Calculated properties

At the HISS level, a Si dangling bond (backed by two C and one O) near the interface of SiO2 on 3C-SiC(001) (0.8 Å into the 3C-SiC from interface 1, total charge 0, reaction: Si• + H2O → Si-OH + H) (remark: one path at one site in one model; the bonds that change differ from those named; the products have a lower arrangement; not checked against measurements) shows a final-state energy on the reaction path, measured from the unreacted neutral dangling bond and isolated H₂O of 1.49 eV.